DFT results

[r2SCAN+rVV10 with HSE06 band edges] Rb3Ac2BiS6 [C2/m], Ni_{Bi} defect: zero phonon line (hole capture at charge -2) = 2.24 eV, relaxation energy (hole capture at charge -2) = 0.71 eV, mean phonon energy (hole capture at charge -2) = 20 meV, lower bound on the Huang Rhys factor (hole capture at charge -2) = 35.3, classical barrier to nonradiative capture (hole capture at charge -2) = 0.82 eV, emission peak if radiative (hole capture at charge -2) = 1.53 eV
[DFT (r2SCAN)] Y2Ni3RhGa4 [P-4m2], (112) surface plane, terminated by NiGa over Y2NiRhGa2: tensile surface stress averaged over directions = 1.4 N/m
[r2SCAN+rVV10 with HSE06 band edges] α-germanium telluride [R3m], Sn_{Te} defect, in the growth that favours it most: formation energy with Fermi level in mid gap = 1.18 eV
[DFT (r2SCAN)] Cu2ZnO4 [Fd-3m], (311) surface, ending in 2 O (out of 3 O) over O, from the bulk band edges: ionization potential = 6.36 eV
[DFT (r2SCAN)] PtxPd1−xS (x = 0.25) [P42/m], chemically disordered alloy: mean nearest neighbour distances (Pt–S) = 2.34 Å, mean nearest neighbour distances (Pd–S) = 2.35 Å
[DFT (r2SCAN)] CaYRhPd [F-43m], V_{Ca}× defect, Ca-rich (remark: ends as Pd on Ca's site beside a vacancy of Pd): formation energy = 1.99 eV
[r2SCAN+rVV10 with HSE06 band edges] niobium oxytrifluoride (NbOF3) [Cmcm], S_{F} defect, site 8g at 0.22 0.29 0.25 (remark: further charges may be stable): emission width at 300 K (hole capture at charge -1) = 0.75 eV
[DFT (r2SCAN)] β-gallium oxide [C2/m], nearest-neighbor Hf_{Ga}–Zr_{Ga} pair: binding energy (positive if they attract) (Hf_Ga(+1) + Zr_Ga(+1) → Hf_Ga–Zr_Ga(+2)) = -0.26 eV
[r2SCAN+rVV10] C6H8ClCuN2 [C2/c], (100) surface plane, terminated by H2Cl over 2 C, from the bulk band edges: electron affinity = 3.99 eV
[DFT (r2SCAN)] Fe7Al12 [P-1], (10-1) surface plane, terminated by Al over Al, FeAl2, Al, Fe5Al2, Al, FeAl2, Al, Al, Al and FeAl3: outer atoms move out from slab middle (Al) = -0.24 Å
[DFT (r2SCAN)] NiRhSi [Pnma], random alloy: formation energy = -0.64 eV per atom
[DFT (r2SCAN)] triclinic ruthenium tetraphosphide, (11-2) surface plane, terminated by P over P, 2 P, P, P and 3 Ru: outer atoms move out from slab middle (P) = -0.07 Å